DFT results

Pb2Ti2N3F3 in Pmmm
functional: SevenNet-l3i5 (machine-learned potential)
energy of formation: -1.45 eV per atom

Mn2Sn2O7 in Fd-3m
functional: PBE+U
energy of formation: -1.78 eV per atom